Compound & Symmetry & Theory & Magnetic moment [μ_B/atom] \\
\hline
Bi2Cl4HgSe2 & No. 58 & r²SCAN & 0.0 \\
AcGeNaS4 & No. 4 & GGA-PBEsol & 0.0 \\